First-principles data

TlInS2 in I222
functional: PET-OMat-S (machine-learned potential)
ΔEf: -0.34 eV atom⁻¹

TiMoN2 in P-3m1, neutral Mo monovacancy (V_Mo), 36 atoms per supercell, pure elements as reference
functional: DFT-LDA
defect formation energy: 2.87 eV

BaMg2N2 in P2/m
functional: PET-OMAD-S (machine-learned potential)
remark: without LO-TO splitting
ω_max(Γ): 650 1/cm

RuTe2 in Pa-3, substitutional Sb on the Ru site (Sb_Ru), 1-in-8 replacement
functional: PET-OMat-S (machine-learned potential)
ΔE_sub: 2.06 eV